{"formula": "PtRhV2", "sg": "Cmmm", "case": "neutral antisite vanadium on the Rh sublattice, 32-atom cell, from the pure elements", "xc": "PBEsol", "ΔEf [eV]": 1.25}
{"formula": "BiAuLa", "sg": "P6_3/mmc", "case": "neutral Bi vacancy (V_{Bi}), 36-atom cell, from the pure elements", "xc": "r²SCAN", "ΔEf [eV]": 2.67}